Computed values

Q: What does r2SCAN meta-GGA give for Zn16AuSc2 in R3m, rhombohedral?
A: The distance between nearest zinc atoms is 2.47 angstrom, the dNN(Au–Zn) is 2.67 angstrom, the dNN(Sc–Zn) is 2.96 angstrom and the dNN(Sc–Au) is 3.00 angstrom.